First-principles data

PBEsol on HSE06 geometries predicts that substitutional Ni on the Ti site in anatase titanium dioxide (charge -2, spin 1, about D2d symmetry) has a net spin on all the Ni atoms of 1.53 electrons, a net spin on all the O atoms of 0.37 electrons and a net spin on all the Ti atoms of 0.10 electrons.